Computed values

With hybrid DFT (HSE06), we obtain for a Hf atom (bonded to 7 O at 2.04 to 2.38 Å; 2.9 Å from the defect's centre; 3.2 Å into the amorphous HfO2 from the interface) at an O vacancy (charge +2; 1.7 Å into the amorphous HfO2 from the interface) in a stack of amorphous Al2O3 capped with amorphous HfO2 (remark: one small model of the interface; includes a wider rearrangement of the stack) an intrinsic-atomic-orbital (IAO) charge of Hf (ground state) of 1.61 e.
Calculations on a Hf atom (bonded to 7 O at 1.91 to 2.48 Å; 2.2 Å from the defect's centre; 1.1 Å into the orthorhombic Hf0.5Zr0.5O2 from the interface) at an O vacancy (charge +2; 1.8 Å into the orthorhombic Hf0.5Zr0.5O2 from the interface) in a stack of interface model of orthorhombic Hf0.5Zr0.5O2(100) on a-SiO2 with hybrid DFT (HSE06) (remark: one small model of the interface; the alloy is an ordered stand-in) yield an intrinsic-atomic-orbital (IAO) charge of Hf (ground state) of 1.58 e.
With HSE06 on HSE06+D3(BJ) geometries, we obtain for a Hf atom (bonded to 5 O at 1.96 to 2.11 Å; 3.3 Å from the defect's centre; 2.1 Å into the amorphous HfO2 from the interface) at an O dangling bond (backed by one Hf) (charge +1; 2.4 Å into the amorphous HfO2 from the interface) in a stack of monolayer MoS2 capped with amorphous HfO2 (remark: one small model of the interface; atoms move off their sites) an intrinsic-atomic-orbital (IAO) charge of Hf (ground state) of 1.58 e.
With hybrid DFT (HSE06), we obtain for a Hf atom (bonded to 8 O at 2.04 to 2.42 Å; 5.2 Å into the amorphous HfO2 from the interface) in a stack of amorphous In3GaZn2O8 capped with amorphous HfO2 (remark: one small model of the interface) an intrinsic-atomic-orbital (IAO) charge of Hf (ground state) of 1.49 e.